{"compound": "orthorhombic WMoRuPt", "space_group": "Pmmm", "method": "GGA-PBEsol", "density of states within about 0.4 eV of the Fermi level [states/eV per atom]": 0.612}
{"compound": "CV2", "space_group": "P-3m1", "system": "S substituting for C, 1 in 9", "method": "r²SCAN", "density of states within about 0.4 eV of the Fermi level [states/eV per atom]": 0.563}
{"compound": "MnFe2Ga", "space_group": "Fm-3m", "system": "(110) surface, 6.0 Å film", "method": "GGA-PBEsol", "remark": "not the ground state", "mean distance to the nearest neighbour [Å]": 2.392, "distance between the film's outermost nuclei [Å]": 4.431, "shortest distance between two atoms [Å]": 2.354}
{"compound": "rhombohedral Sr2YSbO6", "space_group": "R-3", "method": "LAK", "calculated widest gap near the Fermi level [eV]": 5.029, "calculated gap between filled and empty levels [eV]": 5.029}
{"compound": "monoclinic NiAgSe3", "space_group": "C2/m", "method": "GGA-PBEsol", "density of states within about 0.2 eV of the Fermi level [states/eV per atom]": 0.422, "shear modulus (Hill average) [GPa]": 21.93, "Young's modulus (Hill average) [GPa]": 60.86, "Poisson's ratio (Hill average)": 0.388, "longitudinal speed of sound in a polycrystal [km/s]": 4.152, "transverse speed of sound in a polycrystal [km/s]": 1.778}
{"compound": "monoclinic Hg3ZnSe2Te2", "space_group": "Pm", "system": "neutral mercury vacancy (V_{Hg}) (site 2 of 3), 32-atom cell, from the pure elements", "method": "r²SCAN", "defect formation energy [eV]": 1.08}
{"compound": "orthorhombic TaNb2W4Mo", "space_group": "Pmmm", "method": "MVS", "density of states within about 0.4 eV of the Fermi level [states/eV per atom]": 0.530}
{"compound": "trigonal Sn2GeSe3(11-20) surface", "space_group": "P3m1", "system": "8.2 Å film", "method": "PET-OMAD-S (machine-learned potential)", "surface energy [J/m2]": 0.28}
{"compound": "monoclinic U2FeS5", "space_group": "C2/c", "system": "arsenic-for-sulfur substitution (As_{S}) (3-fold site), 1 in 20", "method": "GGA-PBEsol", "lattice constant a [Å]": 14.27, "lattice constant b [Å]": 5.653, "lattice constant c [Å]": 6.900, "mean distance from the doped site to its 3 nearest neighbours [Å]": 2.660, "change in volume per atom [%]": -0.064}
{"compound": "triclinic CuCo2As2O8(001) surface", "space_group": "P-1", "system": "6.2 Å film", "method": "GGA-PBEsol", "net moment [μB/atom]": 0.54}
{"compound": "triclinic ordered Sn0.3125Ge0.3125Si0.375", "space_group": "P1", "system": "indium-for-tin substitution (In_{Sn}) (site 1 of 5), 1 in 10", "method": "r²SCAN", "calculated gap between filled and empty levels [eV]": 0.000}
{"compound": "monoclinic Sc2Ni2Si(010) surface", "space_group": "C2/c", "system": "5.0 Å film", "method": "vdW-DF3-opt2", "remark": "doubtful: it includes the strain energy of another functional's geometry", "surface energy [J/m2]": 1.90}
{"compound": "Pd4AuSnAs2", "space_group": "Immm", "method": "r²SCAN", "remark": "doubtful: it relaxed to a cell whose proportions differ from the given one's by over 8%", "density of states within about 0.4 eV of the Fermi level [states/eV per atom]": 0.443, "energy of mixing from Au5SnAs2 and Pd5SnAs2 in the Immm structure [meV/atom]": 3.454}
{"compound": "cubic Sr4TaTi3O12", "space_group": "Im-3m", "system": "neutral oxygen vacancy (V_{O}) (next to 2 Ti), 40-atom cell", "method": "r²SCAN+rVV10", "density of states within about 0.4 eV of the Fermi level [states/eV per atom]": 0.248}
{"compound": "orthorhombic Ca4Bi6O13", "space_group": "Amm2", "system": "neutral interstitial lithium (Li_{i}), 46-atom cell, from the pure elements", "method": "vdW-DF-C09", "remark": "doubtful: it includes the strain energy of another functional's geometry", "defect formation energy [eV]": -0.90}
{"compound": "BaZnGa2Al", "space_group": "I-4m2", "method": "HSE", "density of states within about 0.4 eV of the Fermi level [states/eV per atom]": 0.284}
{"compound": "cubic Ca6HfSe2S6", "space_group": "Fm-3m", "method": "LAK", "remark": "doubtful: it includes the strain energy of another functional's geometry", "energy of mixing from Ca6HfS8 and Ca6HfSe8 in the Fm-3m structure [meV/atom]": 16.37}
{"compound": "Ir3Cu4Al3", "space_group": "P2/m", "system": "(100) surface, 16.9 Å film", "method": "r²SCAN", "work function [eV]": 4.61}
{"compound": "Sr2AgGa", "space_group": "P4/mmm", "method": "r²SCAN", "remark": "doubtful", "mean Fermi velocity [10⁵ m/s]": 4.083}
{"compound": "cubic cuprous nitride", "system": "manganese-for-copper substitution (Mn_{Cu}), 1 in 24", "method": "BEEF-vdW", "calculated gap between filled and empty levels [eV]": 0.000}
{"compound": "monoclinic ordered Mg0.5Cd0.5S(010) surface", "space_group": "Cm", "system": "4.1 Å film", "method": "GGA-PBEsol", "ionization energy [eV]": 6.38}
{"compound": "benitoite-type BaSi4O9", "system": "bismuth-for-silicon substitution (Bi_{Si}) (6-fold site), 1 in 8", "method": "MACE-MPA-0+D3(BJ) (machine-learned potential)", "substitution energy [eV]": 5.76}
{"compound": "rhombohedral SrMgAuAg", "space_group": "R3m", "system": "lanthanum-for-strontium substitution (La_{Sr}), 1 in 13", "method": "HSE", "density of states within about 0.4 eV of the Fermi level [states/eV per atom]": 0.399}
{"compound": "orthorhombic Cs2AgCuO4", "space_group": "Amm2", "system": "neutral cesium vacancy (V_{Cs}) (6-fold site), 32-atom cell", "method": "GGA-PBEsol", "net spin moment of the cell [μB]": 1, "largest spin moment on one atom [μB]": 0.066}